{"formula": "CdSnTe2", "sg": "P4/mmm", "xc": "r2SCAN", "crystal density [g/cm³]": 6.731, "average nearest-neighbor distance ⟨dNN⟩ [angstrom]": 3.106, "lattice constant a [angstrom]": 4.393, "lattice constant c [angstrom]": 6.218, "average Cd-site bond length (6 nearest neighbors) [angstrom]": 3.107}
{"formula": "Mn3CuPtNi7", "sg": "Pmmm", "xc": "PBEsol", "crystal density [g/cm³]": 10.19, "average nearest-neighbor distance ⟨dNN⟩ [angstrom]": 2.475, "lattice constant a [angstrom]": 3.540, "lattice parameter b [angstrom]": 3.590, "lattice constant c [angstrom]": 10.70, "average Mn-site bond length (12 nearest neighbors) [angstrom]": 2.522}
{"formula": "Au4In3Sb", "sg": "Cmmm", "xc": "r2SCAN", "crystal density [g/cm³]": 11.39, "average nearest-neighbor distance ⟨dNN⟩ [angstrom]": 2.840}
{"formula": "Be3HgZn3S7", "sg": "R3m", "xc": "HSE06", "crystal density [g/cm³]": 4.230, "average nearest-neighbor distance ⟨dNN⟩ [angstrom]": 2.202, "lattice constant a [angstrom]": 3.694, "lattice constant c [angstrom]": 64.59, "average Be-site bond length (4 nearest neighbors) [angstrom]": 2.186}
{"formula": "antifluorite Li2S", "sg": "Fm-3m", "xc": "PBEsol", "crystal density [g/cm³]": 1.687, "average nearest-neighbor distance ⟨dNN⟩ [angstrom]": 2.449, "lattice constant a [angstrom]": 5.655, "average S-site bond length (8 nearest neighbors) [angstrom]": 2.449, "expt.": "density 1.63 g/cm³ (fluorite, X-ray), a = 5.71 Å (fluorite, X-ray diffraction)"}
{"formula": "Fe8Rh3Pt2Ni3", "sg": "Amm2", "xc": "PBEsol", "crystal density [g/cm³]": 11.26, "average nearest-neighbor distance ⟨dNN⟩ [angstrom]": 2.533, "lattice constant a [angstrom]": 2.614, "lattice parameter b [angstrom]": 5.204, "lattice constant c [angstrom]": 28.66, "average Rh-site bond length (12 nearest neighbors) [angstrom]": 2.591}
{"formula": "Y2S2Se", "sg": "C2/m", "xc": "HSE06", "crystal density [g/cm³]": 3.954, "average nearest-neighbor distance ⟨dNN⟩ [angstrom]": 2.744, "lattice constant a [angstrom]": 6.777, "lattice parameter b [angstrom]": 12.38, "lattice constant c [angstrom]": 6.786, "∠(a, c) of the conventional cell [deg]": 108.8}
{"formula": "Mg2LuAu2Ga2", "sg": "R-3m", "xc": "r2SCAN", "crystal density [g/cm³]": 9.324, "average nearest-neighbor distance ⟨dNN⟩ [angstrom]": 2.715, "lattice constant a [angstrom]": 4.447, "lattice constant c [angstrom]": 23.62, "average Lu-site bond length (14 nearest neighbors) [angstrom]": 3.104}
{"formula": "PdHgIn4", "sg": "R-3m", "xc": "r2SCAN", "crystal density [g/cm³]": 8.714, "average nearest-neighbor distance ⟨dNN⟩ [angstrom]": 2.781}
{"formula": "Co2Ni2GeSi", "sg": "P4/mmm", "xc": "PBEsol", "crystal density [g/cm³]": 7.500, "average nearest-neighbor distance ⟨dNN⟩ [angstrom]": 2.272, "lattice constant a [angstrom]": 3.742, "lattice constant c [angstrom]": 10.63, "average Co-site bond length (10 nearest neighbors) [angstrom]": 2.498}
{"formula": "Cd3Mg2Se4Te", "sg": "R3m", "xc": "r2SCAN", "crystal density [g/cm³]": 4.731, "average nearest-neighbor distance ⟨dNN⟩ [angstrom]": 2.645, "lattice constant a [angstrom]": 4.348, "lattice constant c [angstrom]": 53.34, "average Mg-site bond length (4 nearest neighbors) [angstrom]": 2.638}
{"formula": "MgPt4Ag", "sg": "F-43m", "xc": "PBEsol", "crystal density [g/cm³]": 14.99, "average nearest-neighbor distance ⟨dNN⟩ [angstrom]": 2.764, "lattice constant a [angstrom]": 7.394, "average Mg-site bond length (16 nearest neighbors) [angstrom]": 3.100}
{"formula": "Ga2AsPO6", "sg": "R3m", "xc": "HSE06", "crystal density [g/cm³]": 4.532, "average nearest-neighbor distance ⟨dNN⟩ [angstrom]": 1.754, "lattice constant a [angstrom]": 5.401, "lattice constant c [angstrom]": 14.85, "d_avg (Ga site to first-shell neighbours) [angstrom]": 1.971}
{"formula": "Sb3Se4", "sg": "P6_3/m", "xc": "r2SCAN", "crystal density [g/cm³]": 5.666, "average nearest-neighbor distance ⟨dNN⟩ [angstrom]": 2.805, "lattice constant a [angstrom]": 10.82, "lattice constant c [angstrom]": 3.938, "average Sb-site bond length (8 nearest neighbors) [angstrom]": 3.227}
{"formula": "Ir3Co4Rh", "sg": "P4mm", "xc": "PBEsol", "crystal density [g/cm³]": 15.57, "average nearest-neighbor distance ⟨dNN⟩ [angstrom]": 2.522, "lattice constant a [angstrom]": 2.633, "lattice constant c [angstrom]": 14.08, "average Rh-site bond length (12 nearest neighbors) [angstrom]": 2.671}
{"formula": "VPd3", "sg": "Pm-3m", "case": "[001] axis strained uniaxially by +1.5%", "xc": "r2SCAN", "crystal density [g/cm³]": 10.51, "average nearest-neighbor distance ⟨dNN⟩ [angstrom]": 2.726, "shortest Pd–neighbor distance in the first coordination shell [angstrom]": 2.726, "longest Pd–X distance (X = first-shell neighbor) [angstrom]": 2.754, "⟨ε⊥⟩ [%]": -0.557}